Computed values

| compound | system | method | remark | mean adsorption energy per N atom (N taken from gaseous NH3 minus 3/2 H2, negative if exothermic) [eV] |
|---|---|---|---|---|
| layer of atomic N on the Al-terminated RuAl(100) surface | N at a coverage of 9.8 × 10¹⁸ atoms m⁻² | rev-vdW-DF2 | this method missed its lab check on pure metals | 0.09 |
| layer of atomic N on the Mo(110) surface | N at a coverage of 10.7 × 10¹⁸ atoms m⁻² | RPBE on rescaled rev-vdW-DF2 geometries | the same calculation in rev-vdW-DF2 missed its lab check on pure metals | -0.14 |
| layer of atomic N on the Si-terminated tetragonal MoSi2(112) surface | N at a coverage of 4.8 × 10¹⁸ atoms m⁻² | RPBE on rescaled rev-vdW-DF2 geometries | the same calculation in rev-vdW-DF2 missed its lab check on pure metals | 0.38 |
| a layer of atomic N on the Ru(0001) surface | 5.2 N atoms/nm² | r²SCAN+rVV10 on rescaled rev-vdW-DF2 geometries | the same calculation in rev-vdW-DF2 missed its lab check on pure metals | -0.03 |